DFT (PBEsol) run on Mo-Rh-Pt compound Mo3RhPt2 in P3m1, no. 156 finished: heat of formation = 0.02 eV/atom
DFT (PBEsol) run on titanium tungsten ruthenium silicide (Ti2WRu3Si3) in Amm2, no. 38 finished: heat of formation = -0.68 eV/atom
rMS-RPBEl run on Ir-Ga compound Ir7Ga in Fm-3m, no. 225 finished: heat of formation = -0.08 eV/atom
PET-OMat-S (machine-learned potential) run on Sr-Au-Cu compound SrAuCu4 in P-6m2, no. 187 finished: heat of formation = -0.19 eV/atom
HSE06 hybrid DFT run on Ir-Pt-Ni compound Ir2PtNi in P4/mmm, no. 123 finished: heat of formation = 0.14 eV/atom
MS-B86bl run on BaVCoP2 in I-4m2 (remark: doubtful: it includes the strain energy of another functional's geometry) finished: heat of formation = -0.80 eV/atom
BEEF-vdW run on Hf3Mn2Pd in P4/mmm (remark: doubtful: it includes the strain energy of another functional's geometry) finished: heat of formation = -0.38 eV/atom
r2SCAN meta-GGA run on Ge3Pb4C5 in P3m1, no. 156 finished: heat of formation = 0.97 eV/atom
r2SCAN meta-GGA run on zirconium ruthenium nitride (Zr4RuN4) in I4/m, no. 87 finished: heat of formation = -1.51 eV/atom
PET-OMat-S (machine-learned potential) run on full-Heusler MnPd2Sn finished: heat of formation = -0.43 eV/atom
HSE06 hybrid DFT run on Mo4Co2CuNi in Pmm2 (remark: doubtful: it includes the strain energy of another functional's geometry) finished: heat of formation = 0.37 eV/atom
LAK run on MgRu2P in Cmcm (remark: doubtful: it includes the strain energy of another functional's geometry) finished: heat of formation = -0.54 eV/atom